Calculated properties

Ba2SrNb2O8 (R-3m), on the lattice of Ba2SrV2O8 by r²SCAN -> calculated Eg 5.30 eV
V4C2SSe (P-6m2, No. 187) by MACE-MPA-0 (machine-learned potential) -> elastic stiffness c44 101.7 GPa, polycrystalline Poisson's ratio ν (Hill average) 0.240, longitudinal sound speed in the polycrystalline material 6.734 km/s, S-wave velocity of the polycrystalline material 3.937 km/s, Debye characteristic temperature from elastic data 576.7 K
CaMgVI6 (P312), +2% biaxial strain in the (0001) plane, other dimensions held by HSE06+D3 -> calculated Eg 3.97 eV
Hf2ZrGa3Al6 (Fmmm, No. 69), at 2 GPa by PET-OMat-S (machine-learned potential) (remark: without LO-TO splitting) -> highest optical phonon frequency at Γ 328 cm⁻¹
LuScTa2O8 (I-4m2) by HSE06+BSE (remark: doubtful) -> EB of the lowest-lying direct exciton 0.536 eV, EX (lowest bright state) 5.213 eV, refractive index at 589 nm including excitonic effects 2.096
SmNi2P2 (Fmmm, No. 69), +3% biaxial strain in the (001) plane, other dimensions held by GGA-PBEsol -> density of states within about 0.4 eV of the Fermi energy 1.814 states/eV per atom, highest zone-center phonon frequency of the computed cell 334.3 cm⁻¹, largest atomic spin magnetic moment 5.469 Bohr magnetons, energy relative to the unstrained structure 23.88 meV atom⁻¹, average in-plane stress (σxx + σyy)/2 (tensile > 0) 8.325 GPa
Ba2SrCd2 (P-3m1, No. 164) by GGA-PBEsol -> bulk modulus K 17 GPa
Ba4Hf3TiO12 (Amm2, No. 38) by GGA-PBEsol -> electron effective mass m* 2.96 m0